Calculated properties

Within RPBE//rev-vdW-DF2, an adlayer of OH on aluminum-terminated ZrAl₃(110) with the D0₂₃ structure (lateral cell area: 1.47 nm²) (remark: not checked against measurements; the surface itself rearranges; at best metastable in rev-vdW-DF2; lies above a mixture of thinner and denser layers in rev-vdW-DF2; may be far too high, as forms that rebuild the surface were set aside) is found to have an E_f per adsorbate at 18.4 nm⁻² (average, referenced to H₂O(g) and H₂(g)) of -0.77 eV. C adlayer on θ-CuAl₂(101) (Al/Cu termination) (lateral cell area: 1.41 nm²) was studied in r2SCAN+rVV10//rev-vdW-DF2 (remark: not checked against measurements; the surface itself rearranges), where its E_f per adsorbate at 0.7 nm⁻² (average, referenced to CH₄(g) and H₂(g)) equals 2.41 eV. an adlayer of CH₃C on the Al-terminated (10-11) surface of Ni₂Al₃ (lateral cell area: 1.21 nm²) was studied in rev-vdW-DF2 (remark: not checked against measurements; the surface itself rearranges; a forced packing, past saturation), where its E_f per adsorbate at 9.9 nm⁻² (average, referenced to CH₄(g) and H₂(g)) equals 2.33 eV. Within optB88-vdW//rev-vdW-DF2, atomic phosphorus adsorbed as a layer on Rh(100) (lateral cell area: 1.16 nm²) is found to have an E_f per adsorbate at 0.9 nm⁻² (average, referenced to PH₃(g) and H₂(g)) of -2.86 eV, an E_f per adsorbate at 2.6 nm⁻² (average, referenced to PH₃(g) and H₂(g)) of -2.85 eV, an E_f per adsorbate at 5.2 nm⁻² (average, referenced to PH₃(g) and H₂(g)) of -2.77 eV, an E_f per adsorbate at 6.0 nm⁻² (average, referenced to PH₃(g) and H₂(g)) of -2.74 eV, an E_f per adsorbate at 7.7 nm⁻² (average, referenced to PH₃(g) and H₂(g)) of -2.47 eV and an E_f per adsorbate at 8.6 nm⁻² (average, referenced to PH₃(g) and H₂(g)) of -2.26 eV. Within r2SCAN+rVV10//rev-vdW-DF2, an adlayer of HfCp on Si-terminated HfSi(210) (axes b < c < a) (lateral cell area: 2.14 nm²) (remark: not checked against measurements) is found to have an average formation energy per adsorbate with respect to solid Hf, CH₄ gas and H₂ gas, 0.5 adsorbates/nm² of 5.00 eV, an average formation energy per adsorbate with respect to solid Hf, CH₄ gas and H₂ gas, 3.3 adsorbates/nm² of 4.83 eV, an average formation energy per adsorbate with respect to solid Hf, CH₄ gas and H₂ gas, 3.7 adsorbates/nm² of 4.82 eV, an average formation energy per adsorbate with respect to solid Hf, CH₄ gas and H₂ gas, 4.2 adsorbates/nm² of 5.03 eV and an average formation energy per adsorbate with respect to solid Hf, CH₄ gas and H₂ gas, 4.7 adsorbates/nm² of 5.22 eV. acac/NiAl(100) (Al-terminated) (1.49 nm² cell, acac: acetylacetonate) was studied in rev-vdW-DF2 (remark: not checked against measurements; at best metastable in rev-vdW-DF2; a forced packing, past saturation), where its mean formation energy per adsorbate at 4.7 per nm², referenced to CH₄(g), H₂O(g) and H₂(g) equals 3.61 eV.